DFT results

Cl2 Cs1 I4 Nb1 (C2, No. 5)
functional: DD-r²SCANH with spin-orbit coupling
calculated electronic band gap: 1.95 eV

CuSO4 (Pnma)
functional: r²SCANh
calculated electronic band gap: 2.82 eV